## YScIn in P3m1, 2 + 2 superlattice
GGA-PBEsol results
remark: doubtful
density of electronic states g(E) within roughly 0.4 eV on either side of the Fermi level: 1.118 states/eV per atom

## CMoNbSi in P3m1
LDA results
density of electronic states g(E) within roughly 0.4 eV on either side of the Fermi level: 0.618 states/eV per atom

## CoPtSi2 in Pmc2_1
r²SCAN results
density of electronic states g(E) within roughly 0.4 eV on either side of the Fermi level: 0.222 states/eV per atom

## GaZnSb in F-43m
GGA-PBE results
density of electronic states g(E) within roughly 0.4 eV on either side of the Fermi level: 0.288 states/eV per atom

## Ge4LaPd4Sr in P4/mmm, 1 + 1 superlattice
PBE+SOC results
density of electronic states g(E) within roughly 0.4 eV on either side of the Fermi level: 0.599 states/eV per atom

## AgAu in P3m1, 2 + 2 superlattice
GGA-PBE results
remark: doubtful
density of electronic states g(E) within roughly 0.4 eV on either side of the Fermi level: 0.272 states/eV per atom

## C2TaTiVW in Pm, 2 + 2 superlattice
GGA-PBEsol results
remark: doubtful: the average over energy may be far from the value at the Fermi level itself, and can even change the other way
density of electronic states g(E) within roughly 0.4 eV on either side of the Fermi level: 0.478 states/eV per atom

## B2FeNi in Amm2
GGA-PBEsol results
density of electronic states g(E) within roughly 0.4 eV on either side of the Fermi level: 0.457 states/eV per atom
spin polarization near the Fermi level: -4.85 %
largest on-site spin moment: 0.933 μB

## CNTa2Ti2 in Cmm2, 2 + 2 superlattice
GGA-PBE results
density of electronic states g(E) within roughly 0.4 eV on either side of the Fermi level: 0.481 states/eV per atom

## HfO6Sr2Ta in P4/mmm, 1 + 1 superlattice
RPBE results
density of electronic states g(E) within roughly 0.4 eV on either side of the Fermi level: 0.181 states/eV per atom

## CGePb4Sn2 in P3m1, 1 + 1 superlattice
revPBE results
density of electronic states g(E) within roughly 0.4 eV on either side of the Fermi level: 0.432 states/eV per atom

## In2NaSr in Fm-3m
r²SCAN+SOC results
density of electronic states g(E) within roughly 0.4 eV on either side of the Fermi level: 0.462 states/eV per atom